{"compound": "monoclinic hafnium dioxide", "space_group": "#14", "system": "Si–vacancy defect pair (Si_Hf–V_O), charge -1, spin 1/2, on the O site with 3 Hf at a mean 2.08 Å, about C1 symmetry, nucleus: Hf with 6 O at 2.02 to 2.27 Å and 1 Si at 2.75 Å, 2.75 Å from the atom with the most spin", "method": "hybrid DFT (HSE06)", "net spin on the atom (in its Voronoi cell) [electrons]": 0.144, "net s spin on the atom (in its PAW sphere) [electrons]": 0.002, "net p spin on the atom (in its PAW sphere) [electrons]": 0.005, "net d spin on the atom (in its PAW sphere) [electrons]": 0.104}
{"compound": "elemental silicon (Si)", "system": "Te–vacancy defect pair (Te_Si–V_Si), charge -1, spin 1/2, about Cs symmetry, nucleus: Si with 3 Si at 2.35 to 2.36 Å and 1 Te at 2.62 Å, 4.52 Å from the atom with the most spin, mean of 2 alike", "method": "r²SCAN on HSE06 geometries", "net spin on the atom (in its Voronoi cell) [electrons]": 0.027}
{"compound": "α-quartz SiO2", "space_group": "P3221", "system": "Sn on Si's site next to a vacancy of O, charge +1, spin 1/2, about C1 symmetry, nucleus: Si with 4 O at 1.58 to 1.81 Å, part of the defect, 4.13 Å from the atom with the most spin", "method": "DD-PBE0 on HSE06 geometries", "remark": "this charge is never the stable one", "net spin on the atom (in its Voronoi cell) [electrons]": 0.001}
{"compound": "4H-SiC", "space_group": "P63mc", "system": "Ti on Si's site next to a vacancy of Si, 4H polytype, charge -3, spin 1/2, on the hexagonal site of Si and the quasi-cubic site of Si, about C1 symmetry, nucleus: Si with 4 C at 1.83 to 1.91 Å, 1.83 Å from the atom with the most spin, the higher in isotropic coupling's size of 2 such", "method": "hybrid DFT (HSE06)", "net spin on the atom (in its Voronoi cell) [electrons]": 0.008, "net s spin on the atom (in its PAW sphere) [electrons]": -0.004, "net p spin on the atom (in its PAW sphere) [electrons]": -0.008, "net d spin on the atom (in its PAW sphere) [electrons]": 0.012}
{"compound": "β-Si3N4", "space_group": "P63/m", "system": "Ti on Si's site next to interstitial H, charge -2, spin 1/2, about Cs symmetry, nucleus: Si with 4 N at 1.69 to 1.76 Å, 3.28 Å from the atom with the most spin, mean of 2 alike", "method": "hybrid DFT (HSE06)", "net spin on the atom (in its Voronoi cell) [electrons]": 0.005, "net s spin on the atom (in its PAW sphere) [electrons]": 0.003, "net p spin on the atom (in its PAW sphere) [electrons]": 0.002}